DFT results

1. Ni₃Pt₃Sn₂ (space group No. 47): r2SCAN N(EF) 0.33 per eV per atom